## CS2Ta2 (space group P-3c1, #165)
r2SCAN+rVV10 results
mean atomic volume: 16 Å³ per atom